Simulation summary

| formula | space group | case | theory | result |
|---|---|---|---|---|
| MgCdSc$_{3}$Ag | I4/mmm | - | rSCAN | mean density of states in a window of roughly ±0.4 eV centred on E$_{F}$ 0.878 states/eV per atom |
| Ta$_{3}$WCo$_{6}$ | P1 | - | GGA-PBEsol | mean density of states in a window of roughly ±0.4 eV centred on E$_{F}$ 0.889 states/eV per atom; formation energy referenced to the Fdd2 phases of Ta$_{2}$Co$_{3}$ and W$_{2}$Co$_{3}$ -2.169 meV/atom |
| Hf$_{2}$Ni | I4/mcm | - | LDA | mean density of states in a window of roughly ±0.4 eV centred on E$_{F}$ 1.026 states/eV per atom |
| Sr$_{3}$Ta$_{4}$O$_{12}$ | Im-3 | Zr incorporated on the Sr sublattice, 1-in-6 replacement | r²SCAN | mean density of states in a window of roughly ±0.4 eV centred on E$_{F}$ 0.275 states/eV per atom |
| Co$_{3}$PtAl$_{4}$ | R3 | - | GGA-PBEsol | mean density of states in a window of roughly ±0.4 eV centred on E$_{F}$ 0.782 states/eV per atom; spin polarisation in the vicinity of the Fermi level -8.81 %; Hill shear modulus 79.69 GPa; Hill Young's modulus E$_{H}$ 207.7 GPa; frequency of the highest optical mode at Γ in the computed cell 405.1 cm^-1; maximum spin magnetic moment on a single atom 0.256 μB |
| Mg15Sb | P-6m2 | - | optB88-vdW | mean density of states in a window of roughly ±0.4 eV centred on E$_{F}$ 0.410 states/eV per atom |
| LaRhSn$_{2}$ | R-3m | Pd incorporated on the Rh sublattice, 1-in-8 replacement | r2SCAN+rVV10 | mean density of states in a window of roughly ±0.4 eV centred on E$_{F}$ 0.470 states/eV per atom |
| Hf$_{2}$GeSb | R3m | - | r²SCAN | mean density of states in a window of roughly ±0.4 eV centred on E$_{F}$ 0.470 states/eV per atom |
| Ta$_{3}$WN$_{4}$ | C2 | - | r²SCAN | mean density of states in a window of roughly ±0.4 eV centred on E$_{F}$ 0.331 states/eV per atom; formation energy referenced to the I41md phases of WN and TaN 7.722 meV/atom |
| Zr2MnZn | P4/mmm | - | r²SCAN | mean density of states in a window of roughly ±0.4 eV centred on E$_{F}$ 0.818 states/eV per atom |
| SrCuTeO$_{6}$ | P312 | neutral interstitial H atom, 27 atoms per supercell | r²SCAN | mean density of states in a window of roughly ±0.4 eV centred on E$_{F}$ 0.154 states/eV per atom; spin polarisation in the vicinity of the Fermi level 66.50 %; total magnetic moment per cell 4 μB; maximum spin magnetic moment on a single atom 1.009 μB |
| Sc$_{3}$CoZn$_{2}$ | P4/mmm | - | r²SCAN | mean density of states in a window of roughly ±0.4 eV centred on E$_{F}$ 0.614 states/eV per atom; spin polarisation in the vicinity of the Fermi level 8.17 %; maximum spin magnetic moment on a single atom 1.379 μB |